Simulation summary

Crystal  Space group  System  Method  E_f [eV per atom]  observed
Bi2Pd2Sb  R3m, No. 160  -  r2SCAN  -0.19  -
Li2VO3  Cmcm  -  r2SCAN+U  -2.46  -
TlBiSe2 (thallium bismuth diselenide)  P3m1, No. 156  -  r2SCAN+rVV10  -0.50  -
KNaSiF6  P312  -  r2SCAN+rVV10  -3.39  -
ScIBr  C2/m  no spin  r2SCAN+rVV10  -1.50  -
Rh3LuH4  Pm-3m, No. 221  -  PBE  -0.30  -
Cu2CaSr2  R-3m, No. 166  -  r2SCAN+rVV10  -0.02  -
GaBaSi  P6_3/mmc, No. 194  -  r2SCAN+rVV10  -0.58  -
RhMgKF6  R3, No. 146  spin polarisation off  rev-vdW-DF2  -2.58  -
LaCaSi4  I-4m2, No. 119  -  r2SCAN+rVV10  -0.59  -
Ta3MgH4  P2/m, No. 10  -  r2SCAN  -0.12  -
Cs2O (dicesium oxide)  P-31m, No. 162  -  r2SCAN+rVV10  -1.11  Cs2O (R-3m): formation enthalpy = -82.1 kcal/mol (298 K)
ThCa2S3  C2/m, No. 12  -  r2SCAN  -2.25  -
Cu4KS3  Cmcm, No. 63  -  PBE  -0.40  -
CaCl (calcium(I) chloride)  P4/nmm, No. 129  -  r2SCAN  -1.85  -
chalcopyrite magnesium germanium diarsenide  -  -  HSE06  -0.34  -
ICl (iodine(I) chloride)  P4/mnc, No. 128  spin polarisation off  r2SCAN+D4  -0.21  ICl (P21/c): formation enthalpy = -8.03 kcal/mol, or -0.174 eV/atom (298 K)
Sn3Pt2PdAc3  P-62m, No. 189  -  r2SCAN  -1.04  -
Ag2GeBr6  C2/m, No. 12  -  r2SCAN+rVV10  -0.47  -
CaCrC2  P63/mmc  -  PBE  0.00  -
LiO2 (lithium superoxide)  I4/mmm, No. 139  -  optB86b-vdW  -0.98  -
CaSiP2  P212121  -  r2SCAN  -0.81  -
NbOCl3 (niobium oxide trichloride)  P-42_1m, No. 113  -  r2SCAN+rVV10  -1.98  NbOCl3 (P42/mnm): formation enthalpy = -879.5 kJ/mol (298 K)
Na3SeO3F  R3m, No. 160  -  r2SCAN  -1.84  -